Cr2MnAs2 (space group P4_2/nmc) by r2SCAN+rVV10 → maximum atomic magnetic moment μ_max 3.76 μ_B, J_s 0.00 T, absolute spin polarisation at the Fermi level 0.00 %, ferromagnetic stabilization energy relative to the lowest competing magnetic order -297.6 meV per magnetic atom
CoTe2 (space group Pa-3) by r²SCAN → maximum atomic magnetic moment μ_max 1.13 μ_B, J_s 0.18 T, absolute spin polarisation at the Fermi level 86 %, ferromagnetic stabilization energy relative to the lowest competing magnetic order 119 meV per magnetic atom
Zn3FeO4 (space group Cmcm) by r2SCAN+U → maximum atomic magnetic moment μ_max 3.39 μ_B, J_s 0.00 T, ferromagnetic stabilization energy relative to the lowest competing magnetic order -12 meV per magnetic atom
CsSrFe3O6 (space group P2_1) by r2SCAN+U → maximum atomic magnetic moment μ_max 3.70 μ_B, J_s 0.00 T, ferromagnetic stabilization energy relative to the lowest competing magnetic order -270 meV per magnetic atom
W2NiC2 (space group Pmm2) by r²SCAN → maximum atomic magnetic moment μ_max 0.80 μ_B, absolute spin polarisation at the Fermi level 41 %
ZnNi2ZrO5 (space group P3) by r2SCAN+U → maximum atomic magnetic moment μ_max 1.67 μ_B, J_s 0.00 T, ferromagnetic stabilization energy relative to the lowest competing magnetic order -52 meV per magnetic atom
MoFeC (space group Pna21) by r²SCAN → maximum atomic magnetic moment μ_max 2.43 μ_B, J_s 0.00 T, absolute spin polarisation at the Fermi level 0.00 %, ferromagnetic stabilization energy relative to the lowest competing magnetic order -11.2 meV per magnetic atom
RuIrO3 (space group Pm) by r²SCAN → maximum atomic magnetic moment μ_max 0.62 μ_B, absolute spin polarisation at the Fermi level 1 %
AlMo3N5 (space group Cmcm) by r²SCAN (remark: the magnetic order is undecided) → maximum atomic magnetic moment μ_max 0.91 μ_B, J_s 0.00 T, absolute spin polarisation at the Fermi level 0.00 %, ferromagnetic stabilization energy relative to the lowest competing magnetic order -3 meV per magnetic atom
Ca7LaNi4Co4N8 (space group Pmm2) by r²SCAN → maximum atomic magnetic moment μ_max 1.42 μ_B, J_s 0.10 T, absolute spin polarisation at the Fermi level 77 %, ferromagnetic stabilization energy relative to the lowest competing magnetic order -124 meV per magnetic atom
ordered Zr0.5Ti0.5Fe2 (space group F-43m) by r²SCAN → maximum atomic magnetic moment μ_max 2.51 μ_B, J_s 0.95 T, absolute spin polarisation at the Fermi level 8 %
LaCoHf2N4 (space group Immm) by r²SCAN → maximum atomic magnetic moment μ_max 0.36 μ_B, J_s 0.00 T, absolute spin polarisation at the Fermi level 0.00 %, ferromagnetic stabilization energy relative to the lowest competing magnetic order -10 meV per magnetic atom
Zn6Fe23O40 (space group Cm) by r2SCAN+U → maximum atomic magnetic moment μ_max 4.01 μ_B, J_s 1.17 T, ferromagnetic stabilization energy relative to the lowest competing magnetic order -72 meV per magnetic atom
PrCuO3 (space group R-3c) by r2SCAN+U (remark: 4f moments left out) → maximum atomic magnetic moment μ_max 0.80 μ_B, J_s 0.00 T, ferromagnetic stabilization energy relative to the lowest competing magnetic order -195 meV per magnetic atom
V3Cr5Ag2 (space group P4mm) by r²SCAN (remark: the magnetic order is undecided) → maximum atomic magnetic moment μ_max 2.44 μ_B, J_s 0.11 T, absolute spin polarisation at the Fermi level 49 %
Fe2Se3 (space group C2/m) by r2SCAN+rVV10 → maximum atomic magnetic moment μ_max 3.18 μ_B, J_s 0.00 T, ferromagnetic stabilization energy relative to the lowest competing magnetic order -396.2 meV per magnetic atom
CoGe (space group P2_1/c) by r²SCAN → maximum atomic magnetic moment μ_max 0.59 μ_B, J_s 0.00 T, absolute spin polarisation at the Fermi level 0.00 %, ferromagnetic stabilization energy relative to the lowest competing magnetic order -6 meV per magnetic atom
Au3IrOF4 (space group P-1) by r²SCAN → maximum atomic magnetic moment μ_max 0.32 μ_B
SrMo2O6 (space group P-1) by r²SCAN (remark: the magnetic order is undecided) → maximum atomic magnetic moment μ_max 0.06 μ_B, J_s 0.00 T, absolute spin polarisation at the Fermi level 4 %, ferromagnetic stabilization energy relative to the lowest competing magnetic order 0.0 meV per magnetic atom
Fe4VSe5 (space group C2/m) by r2SCAN+rVV10 → maximum atomic magnetic moment μ_max 3.25 μ_B, J_s 0.00 T, absolute spin polarisation at the Fermi level 0.00 %
SrVF4 (space group Cmc2_1) by r2SCAN+U → maximum atomic magnetic moment μ_max 2.24 μ_B, J_s 0.00 T, ferromagnetic stabilization energy relative to the lowest competing magnetic order -9 meV per magnetic atom
MnWO3(SeO4) (space group C2/m) by r2SCAN+U+rVV10 → maximum atomic magnetic moment μ_max 4.24 μ_B, J_s 0.00 T, ferromagnetic stabilization energy relative to the lowest competing magnetic order -4 meV per magnetic atom
NbCrP3 (space group Cm) by r2SCAN+rVV10 → maximum atomic magnetic moment μ_max 2.19 μ_B, J_s 0.00 T, absolute spin polarisation at the Fermi level 0.00 %, ferromagnetic stabilization energy relative to the lowest competing magnetic order -68 meV per magnetic atom
MnAl3Ge (space group P2_1) by r²SCAN → maximum atomic magnetic moment μ_max 1.78 μ_B, J_s 0.00 T, absolute spin polarisation at the Fermi level 0.00 %, ferromagnetic stabilization energy relative to the lowest competing magnetic order -73 meV per magnetic atom
Ni2Pd6B (space group Pmmm) by GGA-PBEsol (remark: the magnetic order is undecided) → maximum atomic magnetic moment μ_max 0.78 μ_B, J_s 0.22 T, absolute spin polarisation at the Fermi level 65 %, ferromagnetic stabilization energy relative to the lowest competing magnetic order 4 meV per magnetic atom
Sc6Ge (space group P21) by r²SCAN (remark: the magnetic order is undecided) → maximum atomic magnetic moment μ_max 0.48 μ_B, J_s 0.17 T, absolute spin polarisation at the Fermi level 4 %, ferromagnetic stabilization energy relative to the lowest competing magnetic order 0.0 meV per magnetic atom
MgTi3O4 (space group P-1) by r2SCAN+U → maximum atomic magnetic moment μ_max 0.88 μ_B, J_s 0.00 T
In3O5 (space group Cmcm) by r²SCAN → maximum atomic magnetic moment μ_max 0.42 μ_B, J_s 0.00 T, ferromagnetic stabilization energy relative to the lowest competing magnetic order -1 meV per magnetic atom
Mn2WO7 (space group P21) by r2SCAN+U+rVV10 (remark: the magnetic order is undecided) → maximum atomic magnetic moment μ_max 2.53 μ_B, J_s 0.09 T, ferromagnetic stabilization energy relative to the lowest competing magnetic order -17 meV per magnetic atom
CoGaNbO6 (space group P-1) by r2SCAN+U (remark: the magnetic order is undecided) → maximum atomic magnetic moment μ_max 0.46 μ_B, J_s 0.13 T, ferromagnetic stabilization energy relative to the lowest competing magnetic order 0.0 meV per magnetic atom
Sc3TiMnP5 (space group P6_3/mmc) by r2SCAN+rVV10 (remark: the magnetic order is undecided) → maximum atomic magnetic moment μ_max 3.57 μ_B, J_s 0.00 T, absolute spin polarisation at the Fermi level 0.00 %, ferromagnetic stabilization energy relative to the lowest competing magnetic order 0.0 meV per magnetic atom
SrAcFeTaO6 (space group Pc) by r2SCAN+U → maximum atomic magnetic moment μ_max 3.45 μ_B, J_s 0.00 T, ferromagnetic stabilization energy relative to the lowest competing magnetic order -5 meV per magnetic atom